Calculations on Ag2In2PF (P4mm) (at 10 GPa) with CHGNet 0.3.0 (machine-learned potential) (remark: doubtful: it relaxed to a cell whose proportions differ from the given one's by over 8%) yield a volume of 18 Å^3/atom.
Calculations on AlIn3P3Sb (Pmm2, no. 25) with PET-OMAD-S (machine-learned potential) yield a volume of 26 Å^3/atom.
Calculations on NbV2TiSi8 (Pmm2, no. 25) (+1% biaxial strain in the (001) plane) with PET-OMat-S (machine-learned potential) yield a volume of 14 Å^3/atom.
Calculations on ZrSi3O8 (Fmm2, no. 42) with SevenNet-0 (machine-learned potential) yield a volume of 21 Å^3/atom.
With PET-OMat-S (machine-learned potential), we obtain for Ga4SbAs2P (P-42m, no. 111) a volume of 25 Å^3/atom.
Calculations on ZnSnTe2 (I4/mcm, no. 140) with PBEsol yield a volume of 26 Å^3/atom.
With PBE, we obtain for AlB2-type niobium diboride (at 5 GPa) a volume of 9 Å^3/atom.
Calculations on Al2Ga3In3N8 (Cm, no. 8) with PET-MAD-S 1.6 (machine-learned potential) yield a volume of 13 Å^3/atom.